First-principles data

[DFT (PBEsol)] SrMg2CrN4 [Pmn21], (110) surface, 8.8 Å film: surface energy = 1.05 J m-2
[MS-B86bl] Sn5Ge4Si3 [Pm], neutral Ge vacancy (next to 2 Si and 2 Sn), 24-atom simulation cell: calculated HOMO-LUMO energy gap ΔE_HL = 0.000 eV
[PET-MAD-S 1.6 (machine-learned potential)] HfTaW2Si2 [Fmm2]: bulk elastic modulus = 205 GPa
[DFT (r2SCAN)] Li2CuTaTe4 [P-42m]: elastic modulus C44 = 5.16 GPa, highest Gamma-point phonon wavenumber of the calculated cell = 355.5 cm⁻¹, isotropic Poisson ratio (VRH) = 0.272, polycrystalline longitudinal sound velocity = 2.077 km/s, S-wave velocity of the polycrystalline material = 1.162 km/s, elastic Debye temperature θ_D = 120.5 K
[rMS-RPBEl] chalcopyrite copper gallium sulfide, Nb-for-Cu substitution, substituted fraction x = 1/10: calculated widest band gap in the vicinity of the Fermi level = 0.960 eV, calculated HOMO-LUMO energy gap ΔE_HL = 0.000 eV [observed: undoped CuGaS2 (chalcopyrite, I-42d): band gap 2.49 eV (direct)]
[DFT (r2SCAN)] ScAuAg, (110) film, about 7 Å thick, with Cu for the outermost Ag: vacuum work function = 4.00 eV
[DFT (r2SCAN)] LaNiCu2(0 0 1) [P-1], 12.0 Å thin film: vacuum work function = 3.89 eV
[DFT (PBEsol)] Ni4Co3In3 [P2/m]: DOS within ~0.4 eV of E_F = 1.247 states/eV per atom, spin polarization near the Fermi level = -56.36 %, largest local magnetic moment (spin contribution) = 1.838 Bohr magnetons
[DFT (PBEsol)] NbW6Mo [P4/mmm], neutral Mo antisite on the W site (site 3 of 3), 32-atom supercell, elemental reference states: energy of formation = -0.03 eV
[DFT-LDA] thortveitite-type scandium pyrogermanate, Lu-for-Sc substitution, substituted fraction x = 1/8: calculated widest band gap in the vicinity of the Fermi level = 4.236 eV, calculated HOMO-LUMO energy gap ΔE_HL = 4.236 eV
[PET-MAD-S 1.6 (machine-learned potential)] LaIrSiP [P4/nmm], neutral Si antisite on the Ir site, 32-atom supercell, elemental reference states: energy of formation = 2.47 eV
[DFT (PBEsol)] HfZr3Nb [P-1]: frequency of the lowest Γ-point optical mode (negative values denote imaginary frequencies) = 46.35 cm⁻¹
[DFT (r2SCAN)] super-Cmcm indium antimonide, Ir-for-In substitution (site 1 of 2), substituted fraction x = 1/12: DOS within ~0.4 eV of E_F = 0.392 states/eV per atom
[hybrid DFT (HSE06)] CoAg2Al2(11-20) [R3m], 4.2 Å thin film: total magnetic moment per atom = 0.37 Bohr magnetons per atom
[DFT (r2SCAN)] ZrPt4Hg3Au [Fmm2]: heat of formation = -0.13 eV/atom
[optB88-vdW] Mg3Y3IrCuZn [P3], neutral Mg antisite on the Y site, 27-atom simulation cell: DOS within ~0.4 eV of E_F = 0.709 states/eV per atom
[DFT (PBEsol)] BeHfSi [P6_3/mmc], Ge-for-Si substitution, substituted fraction x = 1/24: substitution energy E_sub = 0.31 eV
[DFT (PBEsol)] BaCa4Zn(1 1 0) [P4/mmm], 8.1 Å thin film: surface energy = 0.49 J m-2
[vdW-DF-C09] Sc3SnCN [P-3m1] (remark: doubtful): DOS within ~0.4 eV of E_F = 0.355 states/eV per atom
[HSEsol] NiMn [P2/m]: total magnetic moment per atom = 2.24 Bohr magnetons per atom
[hybrid DFT (HSE06)] FePSe [P21/c], (001) surface, 10.6 Å film: calculated minimum direct band gap = 1.114 eV
[MACE-MPA-0 (machine-learned potential)] Ti2MnFeRh2Al2 [P-4m2], neutral Mn vacancy, 32-atom supercell, elemental reference states: energy of formation = 0.69 eV
[MACE-MPA-0 (machine-learned potential)] perovskite gadolinium nickelate [Pnma]: volume = 11.3 Å^3/atom
[DFT-LDA] Ta4AlSi [I422]: DOS within ~0.2 eV of E_F = 0.626 states/eV per atom